DFT (r2SCAN) predicts that an O atom (bonded to 1 In, 1 Ga and 2 Zn; 3.70 Å from the defect) at an O vacancy (charge +2; the missing O was bonded to 1 In and 2 Zn; nearest metals Zn at 2.6 Å, Zn at 2.7 Å, In at 3.1 Å, Zn at 3.5 Å and Ga at 3.6 Å) in a-InGaZnO4 obtained at a quenching rate of 270 K ps⁻¹ (remark: such values missed their lab check; a learned potential made the glass; includes a lasting rearrangement of the glass) has a ¹⁷O C_Q of 1.20 MHz and a quadrupole asymmetry parameter η of 0.42.
CCSD(T)//ωB97X-D3(BJ) predicts that the gas-phase dissociative ionization e⁻ + Ph → C6H4 (SMILES c1ccccc#1) + H⁺ + 2 e⁻ (parent molecule: phenyl radical) (remark: not checked against measurements) has a thermochemical threshold at 0 K of 17.06 eV.
rev-vdW-DF2 gives a 2-atom W cluster on the hydroxylated α-Al2O3(0001) surface (bridging OH density 15.3 nm⁻²) (lowest-lying isomer found, unreacted with the support) (remark: the same calculation in r2SCAN+rVV10 missed its lab check; may include a change of the surface itself; rests on an intact structure that is metastable against reacting with the surface) an E_b = [n E_adatom/slab − E_cluster/slab − (n − 1) E_slab]/n of 2.10 eV, a single-atom removal energy, referenced to an isolated adatom on the surface of 4.21 eV, an E_form per atom (vs. bulk metal) of 5.37 eV and an E_b = (E_slab + n E_atom − E_cluster/slab)/n of 3.37 eV.
r2SCAN+rVV10 predicts that tetrakis(dimethylamido)hafnium adsorbed on amorphous Si3N4 with 4.3 NH2 and 4.3 NH per nm² (1.16 nm² cell) (remark: one patch of a glass that a learned potential made; the adsorbed molecule has a nearly broken bond; the slab has a lower form) has a shift in the slab cell's dipole moment caused by adsorption (positive end towards vacuum counted as positive) of -0.11 e Å, a ΔE_ZPE of adsorption of 0.18 eV and an entropy of adsorption in the harmonic approximation at 250 °C and 1 bar of -301 J/(mol K).
r2SCAN+rVV10 on rescaled rev-vdW-DF2 geometries gives Br in place of one Al atom in the top plane of the Al/Co-terminated CoAl(110) surface (Br relaxes off the site) (remark: the same calculation in rev-vdW-DF2 missed its lab check on pure metals; the slab may have a lower magnetic state) an E_sub (Br from HBr(g) − ½H2(g), Al to Al(s)) of 1.11 eV and a ΔE_seg (this site minus the equivalent site at 4.1 Å depth) of -5.23 eV.
r2SCAN+rVV10//rev-vdW-DF2 predicts that the reaction TaBr3* → TaBr2* + Br* on Si-terminated TaSi2(10-12) (remark: this method puts whole depositions too far uphill; the surface itself rearranges) has a surface reaction energy ΔE, each adsorbate in its own cell of -0.03 eV.
r2SCAN+rVV10 gives a Hf atom (bonded to 4 N) of gaseous tetrakis(ethylmethylamido)hafnium (Hf(NEtMe)4) (single molecule in vacuum) a shortest Hf-N bond distance of 2.03 Å and a longest Hf–N bond length of 2.05 Å.
vdW-DF2 predicts that ZnMe2 adsorbed on bare Ir(111) (coverage 0.98 per nm², reacted: split into ZnCH3 (on Ir) and CH3 (on Ir), 1 Zn-C bond opened) has a shortest C-Ir bond length between adsorbate and surface of 2.17 Å.
ωB97M-V//ωB97X-D3(BJ) predicts that the gas-phase dissociative electron attachment e⁻ + GeMe3(Me-amd) → GeMe2(Me-amd) + CH3⁻ (Me-amd: N,N'-dimethylacetamidinato) (remark: not checked against measurements) has a thermochemical threshold at 0 K of 3.36 eV.
transition-state theory on ωB97M-V//PBE0-D3(BJ) with Lindemann falloff predicts that the gas-phase reaction Al(CH3CH(CH2)CH3)2Cl → Al(CH3CH(CH2)CH3)(CH3)Cl + CH3CHCH2 (remark: this method missed its lab check on main-group rates) has a log10 of the first-order rate constant in s⁻¹ at 300 °C under 100 Pa of N2 of -0.9.
ωB97M-V//r2SCAN+rVV10 predicts that the ligand transfer F* + CCl4 → Cl* + CFCl3, which hands Cl to a top Ga atom (originally bonded to 3 F and 2 O) on fluorinated β-Ga2O3(010), θ(F) = 11.6 nm⁻² (1.37 nm² slab cell) (remark: not checked against measurements; includes a rearrangement after desorption; the ligand ends on another atom; the surface is metastable, as it has a lower form) has a product desorption energy of -0.04 eV.
r2SCAN ΔSCF on r2SCAN+rVV10 geometries gives a C atom (in C14H16Ru; bonded to H, 2 C and Ru, and to Ru of the surface) of reacted Ru(EtCp)2 (split into C14H16Ru (on Ru) and 2 × H (on Ru)) on adsorbate-free Ru(0001) (adsorbed at an areal density of 0.99/nm²) (remark: not checked against measurements; other products may be lower) a C 1s chemical shift ΔE_b against C with H, 2 C and Ru neighbours (the heavy ones at 1.43, 1.43 and 2.18 Å) in Ru(EtCp)2 vapour, corrected by adding the work function of the adsorbate-free substrate of -0.28 eV, an initial-state part of the C 1s shift (relative to C bonded to H, 2 C and Ru in gaseous Ru(EtCp)2, 1.43, 1.43 and 2.18 Å from its heavy neighbours, after adding the adsorbate-free surface's work function) of 2.10 eV and a final-state (screening) part of the C 1s shift (relative to C bonded to H, 2 C and Ru in gaseous Ru(EtCp)2, 1.43, 1.43 and 2.18 Å from its heavy neighbours, after adding the adsorbate-free surface's work function) of -2.38 eV.